* freestanding HfO2 membrane with (011) faces and 8 cation layers, derived from the polar oIII polymorph (Pca2_1), polar axis ∥ c, double-sided H2O adsorption at 5 per 37 Å² per face: PBEsol on r2SCAN+rVV10 geometries (remark: not checked against measurements) parent bulk phase energy with the monoclinic (P21/c) bulk set to zero 60.0 meV per cation
* freestanding ZrO2 membrane with (001) faces and 4 cation layers, derived from the polar oIII polymorph (Pca2_1), polar axis along c, bare slab, optimized in-plane lattice constants, areas and face labels from the as-cut cell and its polarization: LDA on r2SCAN+rVV10 geometries (remark: not checked against measurements) parent bulk phase energy with the monoclinic (P21/c) bulk set to zero 40.1 meV per cation
* freestanding Hf0.5Zr0.5O2 membrane with (001) faces and 6 cation layers, derived from the polar oIII polymorph (Pca2_1), polar axis c, Hf and Zr in alternate planes, with 2 × (O added as a peroxide) on each face per 26 Å² cell, faces named by its polarization as cut: one-shot HSE06 on r2SCAN+rVV10 orbitals and geometries (remark: not checked against measurements) parent bulk phase energy with the monoclinic (P21/c) bulk set to zero 66.7 meV per cation